Calculations on a Ga atom (bonded to 5 O; to 4 O without the defect; 3.60 Å from the defect) at an O vacancy (charge 0; the missing O was bonded to 2 Ga and 1 Zn; nearest metals Zn at 1.4 Å, Ga at 1.6 Å, Ga at 2.6 Å, Ga at 3.2 Å and Zn at 3.5 Å) in amorphous phase of InGaZnO$_4$ (3 K/ps quench) with LAK on r2SCAN geometries (remark: such values missed their lab check; a learned potential made the glass) yield a ⁷¹Ga NMR quadrupolar coupling parameter C_Q of 18.7 MHz.
Calculations on a Ga atom (bonded to 4 O; 3.26 Å from the defect) at interstitial H (charge +1; as a hydroxyl; nearest metals In at 2.4 Å, In at 2.6 Å, In at 2.7 Å, Zn at 2.7 Å and In at 3.1 Å) in In-Ga-Zn oxide (amorphous, 4:1:1 metal atomic ratio) with HSE06 on r2SCAN geometries (remark: such values missed their lab check; a learned potential made the glass) yield a ⁷¹Ga NMR quadrupolar coupling parameter C_Q of 30.0 MHz.
With r2SCAN meta-GGA, we obtain for a Ga atom (bonded to 6 O; 2.48 Å from the defect) at interstitial H (charge -1; as a hydroxyl; nearest metals In at 2.4 Å, Ga at 2.5 Å, In at 2.5 Å, In at 2.7 Å and Ga at 3.0 Å) in amorphous indium-gallium oxide (1:1 In:Ga) (remark: such values missed their lab check; a learned potential made the glass; metals trap two of the electrons, and in HSE06 such forms are almost never as stable as charge +1; includes a lasting rearrangement of the glass) a ⁷¹Ga NMR quadrupolar coupling parameter C_Q of 6.4 MHz and an electric field gradient asymmetry parameter of 0.69.
Calculations on a Ga atom (bonded to 4 O; to 6 O without the defect; 2.20 Å from the defect) at an O vacancy holding one H (charge +1; as H on metal; the missing O was bonded to 2 In, 1 Ga and 1 Zn; nearest metals In at 2.1 Å, In at 2.2 Å, Ga at 2.2 Å, Zn at 2.6 Å and Zn at 3.6 Å) in In-Ga-Zn oxide (amorphous, 1:3:2 metal atomic ratio) with HSE06 on r2SCAN geometries (remark: such values missed their lab check; a learned potential made the glass) yield a ⁷¹Ga NMR quadrupolar coupling parameter C_Q of 28.3 MHz.
With LAK on r2SCAN geometries, we obtain for a Ga atom (bonded to 5 O at 1.89 to 2.00 Å) in Ga$_2$O$_3$ with an amorphous structure (defect-free, quenched sample 1) (remark: such values missed their lab check; a learned potential made the glass) a ⁷¹Ga NMR quadrupolar coupling parameter C_Q of 18.4 MHz.
Calculations on a Ga atom (bonded to 4 O at 1.86 to 1.92 Å) in amorphous In-Ga-Zn oxide (In:Ga:Zn = 2:2:1) (defect-free, quenched sample 1) with r2SCAN with semicore states (remark: such values missed their lab check; a learned potential made the glass; the sign means little, as η is near 1) yield a ⁷¹Ga NMR quadrupolar coupling parameter C_Q of -15.5 MHz.
Calculations on a Ga atom (bonded to 5 O; to 4 O without the defect; 2.85 Å from the defect) at an O vacancy holding one H (charge +1; as H on metal; the missing O was bonded to 1 In and 2 Ga; nearest metals Ga at 1.9 Å, In at 2.0 Å, Ga at 2.9 Å, In at 3.1 Å and Zn at 3.3 Å) in amorphous In-Ga-Zn oxide (In:Ga:Zn = 1:2:1) with LAK on r2SCAN geometries (remark: such values missed their lab check; a learned potential made the glass; includes a lasting rearrangement of the glass) yield a ⁷¹Ga NMR quadrupolar coupling parameter C_Q of 19.6 MHz.